r²SCAN gives an In atom (bonded to 5 O; 3.98 Å from the defect) at an O vacancy holding one H (charge +1; as H on metal; the missing O was bonded to 1 In and 2 Ga; nearest metals Ga at 1.7 Å, Ga at 1.8 Å, In at 2.6 Å, Ga at 3.3 Å and In at 3.7 Å) in amorphous In-Ga oxide (In:Ga = 1:5) (remark: such values missed their lab check, which had only other elements; a learned potential made the glass) a C_Q(¹¹⁵In) of 191 MHz and a η (EFG) of 0.52.

HSE06 on r2SCAN geometries predicts that an In atom (bonded to 5 O; 3.13 Å from the defect) at interstitial H (charge -1; as H on metal; nearest metals Zn at 1.6 Å, Zn at 1.7 Å, In at 3.0 Å, Zn at 3.0 Å and In at 3.1 Å) in amorphous In-Zn oxide (In:Zn = 1:3) (remark: such values missed their lab check, which had only other elements; a learned potential made the glass; the structure isn't a minimum in HSE06; usually not the lowest form at this charge) has a C_Q(¹¹⁵In) of -188 MHz.